Calculated properties

At the ωB97M-V/SMD//B3LYP-D4 with no outer waters level, the aqueous [Ta(SO<sub>4</sub>)<sub>2</sub>(OH)(H<sub>2</sub>O)<sub>3</sub>] complex (dodecahedral, singlet, ligand bound by 4 sulfuryl O; ligand, in any protonation state: sulfate) shows a lowest Wiberg bond order from Ta to the ligand's sulfuryl O of 0.50, a highest Wiberg bond order from Ta to the ligand's sulfuryl O of 0.62, a Wiberg bond index (WBI) between Ta and the hydroxo ligand of 1.02, a minimum tantalum–water Wiberg bond index of 0.39 and a greatest Ta–O<sub>w</sub> Wiberg index among the water ligands of 0.41.